monoclinic Ag₂CeYSe₄ (C2/m, #12), (100) surface plane, thickness t = 12.3 Å / PBEsol / work function Φ 3.81 eV
Mg2PtSi, (10-10) film, about 7 Å thick (on the ordered crystal's own axes), with In for the outermost Mg / PBEsol / work function Φ 4.33 eV
orthorhombic titanium monosilicide (TiSi) (Cmmm, #65), (010) surface plane, thickness t = 4.1 Å / PBEsol / work function Φ 3.74 eV
NiTi, (010) film, about 10 Å thick, with Pd for the outermost Ni / PBEsol / work function Φ 4.58 eV
monoclinic ZrMoSe₂Te₂ (Pm, #6), free-standing 2D crystal, 1L / r²SCAN / work function Φ 4.97 eV
hexagonal ScAuGe (P6₃mc, #186), (101̄0) surface plane, thickness t = 11.2 Å / PBEsol / work function Φ 4.84 eV
TaAl12, (001) film, about 8 Å thick, with In for the outermost Al / PBE / work function Φ 3.86 eV
rhombohedral ZnGe₂SiTe₂ (R3m, #160), free-standing 2D crystal, 1L / PBE+D3(BJ) (remark: doubtful) / work function Φ 5.48 eV
C14 YOs₂ (P6₃/mmc, #194), (101̄0) surface plane, thickness t = 9.1 Å / vdW-DF / work function Φ 2.57 eV
vacancy-ordered double perovskite Rb₂WCl₆, (111) surface plane, thickness t = 22.7 Å / PBE / work function Φ 3.96 eV
Fe4SeS3, sheet / LDA (remark: doubtful) / work function Φ 4.79 eV
rhombohedral LaY (R3m, #160), (112̄0) surface plane, thickness t = 5.5 Å / PBE / work function Φ 2.81 eV